Simulation summary

[transition-state theory on HSE06-D3(BJ)//r²SCAN+rVV10] amorphous SiO2 with 4.1 OH per nm², tetrakis(dimethylamido)hafnium adsorbed on a full inhibitor layer of (3-aminopropyl)triethoxysilane (bound by APTES + H* → SiC7H18NO2* + C2H6O; 1.4 per nm²), 1.45 nm² cell, gas at 10 Pa (remark: not checked against measurements; one patch of a glass that a learned potential made; the slab has a lower form; with estimated vibrations): lg θeq for molecular adsorption at 250 °C, with no reactions considered = -9.1
[transition-state theory on optB88-vdW//r²SCAN+rVV10] amorphous Al₂O₃ with 7.2 OH per 100 Å² of surface, Mo(CO)6 adsorbed on a full inhibitor layer of (dimethylamino)trimethylsilane (bound by SiMe3(NMe2) + H* → SiC3H9* + C2H7N; 2.7 per nm²), less one molecule per cell,, 1.11 nm² slab cell, gas phase at 10 Pa (remark: not checked against measurements; one patch of a glass that a learned potential made; the slab has a lower form; with estimated vibrations): lg θeq for molecular adsorption at 250 °C, with no reactions considered = -5.1
[transition-state theory on ωB97M-V//r²SCAN+rVV10] β-Si₃N₄(0001) with 6.0 × 10¹⁴ cm⁻² OH and 6.0 × 10¹⁴ cm⁻² NH, trichloro(cyclopentadienyl)hafnium adsorbed, 1.50 nm² slab cell, gas phase at 10 Pa (remark: not checked against measurements; includes a surface proton's move; the slab has a lower form): lg θeq for molecular adsorption at 250 °C, with no reactions considered = -2.8
[transition-state theory on r²SCAN+rVV10] Ru(0001) (clean surface), (2,4-dimethylpentadienyl)(ethylcyclopentadienyl)ruthenium adsorbed on a full inhibitor layer of acetylacetone (enol) (bound by Hacac → C5H7O2* + ½ H2; 2.5 per nm²), less one molecule per cell,, 1.57 nm² slab cell, gas phase at 10 Pa (remark: not checked against measurements; with estimated vibrations): lg θeq for molecular adsorption at 250 °C, with no reactions considered = -5.4
[transition-state theory on r²SCAN+rVV10] W(110) (clean surface), (cyclopentadienyl)tris(dimethylamido)hafnium adsorbed on a full inhibitor layer of butanoic acid (bound by nPrCOOH → C4H7O* + O* + ½ H2; 4.0 per nm²), 1.48 nm² slab cell, gas phase at 10 Pa (remark: not checked against measurements; with estimated vibrations): lg θeq for molecular adsorption at 250 °C, with no reactions considered = -6.1
[transition-state theory on r²SCAN+rVV10] TiN(111) covered by a complete O layer continuing the N sublattice, with H on one third of the O atoms, HfCl4 adsorbed on a full inhibitor layer of trimethoxy(propyl)silane (bound by Si(nPr)(OMe)3 + H* → SiC5H13O2* + CH4O; 1.8 per nm²), 1.62 nm² slab cell, gas phase at 10 Pa (remark: not checked against measurements; with estimated vibrations): lg θeq for molecular adsorption at 250 °C, with no reactions considered = -7.5